First-principles data

monoclinic SrB2O2F4 [P21/c, No. 14] by DFT (PBE) => ΔHf -3.07 eV per atom
rhombohedral CoLa [R-3m, No. 166] by r2SCAN meta-GGA => ΔHf -0.03 eV per atom
Sc4OsC4 [Pmmm] by r2SCAN meta-GGA => ΔHf -0.44 eV per atom
cubic Os2WMg [Fm-3m, No. 225] by r2SCAN meta-GGA => ΔHf -0.05 eV per atom
Ca2CrSbO6 [P21/c] by r2SCAN meta-GGA => ΔHf -2.58 eV per atom
Pb2ReO5 [Ibam] by DFT (PBEsol) => ΔHf -1.39 eV per atom
orthorhombic TiNiLiO4 [Imma, No. 74] by r2SCAN+U => ΔHf -2.26 eV per atom
tetragonal NiCuS2 [P42/mmc, No. 131] by r2SCAN meta-GGA => ΔHf -0.36 eV per atom
orthorhombic WGd2O6 [P212121, No. 19] by r2SCAN+U => ΔHf -3.23 eV per atom; vs measured: WGd2O6 (C2/c): formation enthalpy -2824 kJ/mol
BeGeN2 [Pmc21] by r2SCAN meta-GGA => ΔHf -0.77 eV per atom
ZrTiN2Cl2 [P21/m], no spin by r2SCAN+rVV10 => ΔHf -1.99 eV per atom
tetragonal Ag2SiP2 [I-42d, No. 122] by r2SCAN meta-GGA => ΔHf -0.12 eV per atom
orthorhombic Tc2PrNaO6 [Pmn21, No. 31] by r2SCANh => ΔHf -2.31 eV per atom
tetragonal TiZrH4 [P4/mmm, No. 123] by r2SCAN meta-GGA => ΔHf -0.57 eV per atom
VOsSb [F-43m] by r2SCAN+rVV10 => ΔHf -0.16 eV per atom
monoclinic WTe2 [P21/m, No. 11] by r2SCAN+D4 => ΔHf -0.11 eV per atom; vs measured: WTe2 (Pmn21): formation enthalpy -38 kJ/mol (single crystal, 298.15 K, fluorine combustion calorimetry)
monoclinic Co2Bi2Sr3O9 [C2, No. 5] by r2SCAN+U => ΔHf -1.96 eV per atom
rhombohedral ScNdN2 [R-3m, No. 166] by DFT (PBE) => ΔHf -1.47 eV per atom
AgBa2InO4 [P4/mmm] by r2SCAN meta-GGA => ΔHf -2.06 eV per atom
cubic TaTl3S4 [P-43m, No. 215] by HSEsol => ΔHf -0.65 eV per atom
orthorhombic Pd2MgEu2 [Immm, No. 71] by DFT (PBE) => ΔHf -0.67 eV per atom
TaI3Br [Pm] by r2SCAN+rVV10 => ΔHf -0.66 eV per atom
1201-type CoSr2TlO5 [P4/mmm, No. 123] by r2SCAN meta-GGA => ΔHf -1.97 eV per atom
rhombohedral ThMnI6 [R3, No. 146] by r2SCAN+U+rVV10 => ΔHf -1.18 eV per atom
hexagonal Pt6BaB4 [P6/mmm, No. 191] by r2SCAN meta-GGA => ΔHf -0.44 eV per atom
cubic FeLiH3 [Pm-3m, No. 221] by r2SCAN meta-GGA => ΔHf -0.09 eV per atom
orthorhombic ZnYCsSe3 [Cmcm, No. 63] by r2SCAN+rVV10 => ΔHf -1.67 eV per atom
rhombohedral AgSbCl6 [R-3, No. 148] by DFT (PBE) => ΔHf -0.64 eV per atom
orthorhombic CaB2O4 [Pna21, No. 33] by r2SCAN meta-GGA => ΔHf -2.91 eV per atom; vs measured: CaB2O4 (Pbcn): formation enthalpy -2027.1 kJ/mol (298 K)
Ta2MoOs [Fm-3m] by DFT (PBEsol) => ΔHf -0.38 eV per atom
tetragonal MnNiBi2O6 [I4/m, No. 87] by DFT (PBE) => ΔHf -1.17 eV per atom
SnSe [P63mc] by r2SCAN meta-GGA => ΔHf -0.39 eV per atom; vs measured: SnSe (Pnma): formation enthalpy -88.7 kJ/mol (298.15 K)